First-principles data

SG4 predicts that trigonal Ba3AsPS8 (P3m1, No. 156) (remark: doubtful: it includes the strain energy of another functional's geometry) has a ΔH_mix relative to Ba3P2S8 (P-3m1) and Ba3As2S8 (P-3m1) of 2.010 meV atom⁻¹.